Computed values

r²SCAN predicts that an O atom (bonded to 1 In, 1 Ga and 2 Zn; 2.70 Å from the defect) at an O vacancy (charge 0; the missing O was bonded to 1 In, 1 Ga and 2 Zn; nearest metals Zn at 2.1 Å, Ga at 2.2 Å, In at 2.3 Å, Zn at 2.4 Å and Zn at 3.0 Å) in low-density amorphous InGaZnO4 (4.75 g/cm³) (remark: not checked against measurements; a learned potential made the glass; with the core hole its sign may differ) has an initial-state ΔBE(O 1s) vs. the O mean in the defect-free film of 0.15 eV and an O 1s BE shift (initial state only, same atom, defective minus pristine) of 0.08 eV.